| compound | space group | system | theory | remark | isotropic ²⁹Si hyperfine coupling a [MHz] | axial ²⁹Si hyperfine coupling b (A∥ = a + 2b) [MHz] |
|---|---|---|---|---|---|---|
| diamond cubic Si | Fd-3m, No. 227 | Y in an interstitial position, charge 0, spin 3/2, about Td symmetry, nucleus: Si with 4 Si at 2.35 to 2.36 Å, 8.07 Å from the atom with the most spin, mean of 24 alike | r2SCAN on HSE06 geometries | the ground state is unsure; probably depends on the cell's size; rough, as it's sensitive to the k-mesh; the isotropic part lacks core polarization | -4.57 | -0.08 |
| 4H-SiC | P63mc | F on C's site next to a vacancy of Si, 4H polytype, charge 0, spin 1/2, on the hexagonal site of C and the quasi-cubic site of Si, about C1 symmetry, nucleus: Si with 4 C at 1.83 to 1.90 Å, 1.83 Å from the atom with the most spin, the 2nd highest in isotropic coupling's size of 3 such | DD-PBE0 on HSE06 geometries | the isotropic part lacks core polarization | 25.2 | 0.39 |
| β-Si3N4 | P6_3/m, No. 176 | Mn dopant on a Si site, charge +1, spin 1, about Cs symmetry, nucleus: Si with 4 N at 1.72 to 1.77 Å, 3.11 Å from the atom with the most spin, mean of 2 alike | DD-PBE0 on HSE06 geometries | the isotropic part lacks core polarization | -6.16 | -1.01 |
| quartz (SiO2) | P3_221, No. 154 | defect pair of F in an interstitial position and a N dopant on an O site, charge +1, spin 1/2, about C1 symmetry, nucleus: Si with 3 O at 1.58 Å and 1 N at 1.84 Å, 1.84 Å from the atom with the most spin | DFT-HSE06 | the isotropic part lacks core polarization | 24.9 | 0.27 |